DFT results

- cubic perovskite CsSrF3, Sc_Sr center, 1 in 8: DFT (LDA) (remark: doubtful: it includes the strain energy of another functional's geometry) substitution energy 1.56 eV
- orthorhombic CsHg2GaTe4 (space group I222): PET-OMat-S (machine-learned potential) lowest optical phonon at the zone centre (negative if imaginary) 15.77 cm⁻¹
- tetragonal ordered Sc3In0.25Al0.75 (space group P4/mmm), Tl_Al center (site 2 of 2), 1 in 6: r²SCAN+SOC density of states within about 0.4 eV of the Fermi level 1.333 states/eV per atom
- D022 TiAl3: r²SCAN+rVV10 density of states within about 0.4 eV of the Fermi level 0.418 states/eV per atom
- La2Au (space group Pnma), (001) surface, 18.8 Å film: SG4 work function 2.46 eV
- tetragonal HfMn3Pt12 (space group P4/mmm), V_Pt⁰ center (site 4 of 5), 32-atom cell: DFT (r2SCAN) mean outward shift of the defect site's first shell of neighbours -0.032 Å, largest shift of a host atom 0.071 Å
- tetragonal Mn3P (space group I-4): DFT (r2SCAN) net magnetic moment 2.35 μB per atom
- tetragonal Ti8Al (space group I4/mmm), (001) surface plane, 3.9 Å film: hybrid DFT (HSE06) calculated band gap 0.00 eV
- palmierite-type Ba3Nb2O8: N12-SX calculated widest gap near the Fermi level 6.342 eV, calculated gap between filled and empty levels 6.342 eV
- orthorhombic TiCoP (space group Pnma): DFT (r2SCAN) density of states within about 0.4 eV of the Fermi level 0.420 states/eV per atom
- rhombohedral ordered Na0.5Li0.5SnBr3 (space group R3), Al_Sn center (site 1 of 2), 1 in 6: DFT-PBEsol (remark: doubtful: the moment doesn't fit the electron count, so bands are partly filled on this k-mesh) net spin moment of the cell 0.556 μB, largest spin moment on one atom 0.181 μB
- rhombohedral Ba2AuO2Br (space group R-3m), (11-20) surface plane, 6.4 Å film: hybrid DFT (HSE06) mean distance to the nearest neighbour 2.359 Å, distance between the film's outermost nuclei 4.616 Å, shortest distance between two atoms 1.994 Å
- Sc2In3 (space group P4/m), (100) surface, 3.5 Å film: r²SCAN+D3(BJ) (remark: doubtful) density of states within about 0.2 eV of the Fermi level 0.973 states/eV per atom
- rhombohedral Sc4Cu2ZnAl (space group R-3m): N12 density of states within about 0.4 eV of the Fermi level 0.896 states/eV per atom
- rhombohedral V7Co6 (space group R-3m), (10-11) surface plane, 11.9 Å film: vdW-DF2 (remark: doubtful: it includes the strain energy of another functional's geometry) surface energy 2.46 J/m²
- rhombohedral AgBr3 (space group R-3m), (11-20) surface plane, 6.3 Å film: DFT (r2SCAN) ionization potential 6.51 eV